crystal & space group & case & method & remark & result \\
\hline
amorphous MoO3 with 4.1 OH per nm² (a model of molybdenum's native oxide) & - & reaction MoCl5 → MoCl4* + Cl* at a full inhibitor layer of aniline (bound by aniline + OH* → C6H6N* + H2O; 2.7 per nm²), less one molecule per cell,, 1.46 nm² cell, gas at 10 Pa & transition-state theory on rev-vdW-DF2//r²SCAN+rVV10 & not checked against measurements; a structure isn't fully relaxed; from a constrained structure, not a true saddle; its electronic state is in doubt; one patch of a glass that a learned potential made; the product can fall back, so it assumes a further step that takes 1 s; with estimated vibrations & log10 of the net rate per site in s⁻¹, ignoring competing reactions (250 °C) -3.9; log10 of the net rate per site in s⁻¹, ignoring competing reactions (400 °C) -5.0; log10 of the net rate per site in s⁻¹, ignoring competing reactions (550 °C) -6.5 \\
a-SiO2 with an OH site density of 4.1 sites/nm² & - & reaction O-H* + butanal → O-(butanal·H)*, 1.45 nm² cell, gas at 10 Pa & transition-state theory on r²SCAN+rVV10 & this method missed its lab check on sticking probabilities; one patch of a glass that a learned potential made; the product can fall back, so it assumes a further step that takes 1 s; the slab has a lower form & log10 of the net rate per site in s⁻¹, ignoring competing reactions (150 °C) -6.9; log10 of the net rate per site in s⁻¹, ignoring competing reactions (250 °C) -8.3; log10 of the net rate per site in s⁻¹, ignoring competing reactions (350 °C) -9.3; log10 of the net rate per site in s⁻¹, ignoring competing reactions (450 °C) -10.0 \\
MoO2I* → MoO2* + I* on the Si-terminated tetragonal MoSi2(112) surface & - & - & rev-vdW-DF2 & this method missed its lab check; the surface itself rearranges & activation barrier from the adsorbed reactant 0.06 eV \\
La3InC & Pm-3m & r2SCAN structure & r²SCAN+SOC + Boltzmann transport with a constant mean free path & the same calculation in r2SCAN missed its lab check & apparent carrier density from the size of the mean Hall coefficient at 295 K 0.689 ×10²² cm⁻³; Hall mobility at 295 K per nm of mean free path 2.16 cm²/(V s) \\
I-covered Cu(100) surface at θ = 0.25 ML & - & - & RPBE & the added element's arrangement is assumed & work function 4.41 eV \\
F-covered Ru(0001) (1.0 F atoms per nm² on the terrace) & - & etch step *RuO2F + *F → RuO2F2(g) (the Ru is an adatom, and takes F from the terrace), 1.01 nm² cell & r²SCAN+rVV10 & - & Bader charge of the reacting F atom at the transition state -0.67 e \\
Si & - & F interstitial defect (F_i), charge +1, C2 symmetry & HSE06 at r²SCAN's lattice & - & mean distance from F to 2 Si neighbours (for the defect's F, 64-site cell, one k-point) 1.742 Å \\
amorphous InGaZnO4 (cooled at 3 K/ps) & - & Ga atom (bonded to 4 O; 3.39 Å from the defect) at interstitial H (charge -1; as H on metal; nearest metals Zn at 1.8 Å, In at 2.0 Å, Zn at 2.1 Å, Ga at 3.1 Å and Ga at 3.4 Å) & LAK on r²SCAN geometries & such values missed their lab check; a learned potential made the glass; usually not the lowest form at this charge; includes a lasting rearrangement of the glass & quadrupole coupling C_Q of ⁷¹Ga -16.1 MHz \\
clean (111) surface of platinum & - & one impact of a neutral 14.3 eV Xe atom, incident at 45° from the normal, on a line that passes 0.92 Å from Pt at the top and 1.05 Å from Pt at the top, slab at 0 K, depths below the host's highest atom, negative above it & r²SCAN molecular dynamics & one trajectory, not a mean & depth of the projectile (at 87.2 fs) -1.81 Å; depth of the projectile (at 94.9 fs) -1.80 Å; depth of the projectile (at 139.2 fs) -2.49 Å; depth of the projectile (at 180.9 fs) -3.30 Å; depth of the projectile (at 201.6 fs) -3.70 Å; depth of the projectile (at 243.4 fs) -4.50 Å \\
decomposition of surface-bound WHCl5 to surface-bound WCl5 and hydrogen adatom on W(110) & - & - & optB88-vdW//rev-vdW-DF2 & the same calculation in rev-vdW-DF2 missed its lab check; a pose with a barely broken bond is lower; the saddle is mainly another motion than the bond's breaking & activation barrier from the adsorbed reactant 0.01 eV \\
HfO2 (amorphous, 6.7 surface OH per nm²) & - & C atom (bonded to 3 H and N; one of 2 alike) of intact adsorbed SiMe3(NMe2), coverage 0.84 per nm² & HSE06 ΔSCF on r²SCAN+rVV10 geometries & not checked against measurements; one small patch, and a learned potential made the glass & core-level C 1s binding-energy shift (relative to C bonded to 3 H and N in gaseous SiMe3(NMe2)) -1.07 eV \\
monolayer SnTe in the SnS structure & - & in a form with no polar shift, on its own relaxed lattice & r2SCAN & not checked against measurements & energy relative to the polar form 17.80 meV per 4-atom cell \\